Calculated properties

crystal  space group  theory  result  measured
Ti3MoGa2  P4/mmm  SevenNet-0 (machine-learned potential)  frequency of the lowest Γ-point optical mode (negative values denote imaginary frequencies) 81.95 1/cm  -
Cu2ZnSiS4  Pmn21  DSH  calculated largest gap near E_F 3.240 eV; calculated occupied-unoccupied gap 3.240 eV  band gap = 3.04 eV (orthorhombic, wurtzite-derived)